DFT results

Q: What does DFT-PBEsol give for Cs4WO5 (space group I4) (remark: without LO-TO splitting)?
A: The highest zone-center phonon is 819 cm⁻¹.